DFT results

Q: What does rigid-ion Morse (force field) give for Sn3SiO8 (Immm, orthorhombic)?
A: The average volume per atom is 11.1 Å³/atom.

Task: estimate the SCAN result for a 2D slab of HfSSe (remark: doubtful).
Answer: electron affinity χ 5.64 eV